r2SCAN+D3(BJ) gives a neutral S vacancy (site 3 of 6) in HfZr3S6Se2 in P1 (24-atom cell, from the pure elements) a formation energy of 4.4 eV. r2SCAN+D4 predicts that a neutral Sb antisite on the In site ($\mathrm{Sb_{In}}$) (site 4 of 4) in As$_6$Ga$_3$In$_4$Sb in R3m, no. 160 (42-atom cell, from the pure elements) (remark: doubtful: it includes the strain energy of another functional's geometry) has a formation energy of 2.2 eV.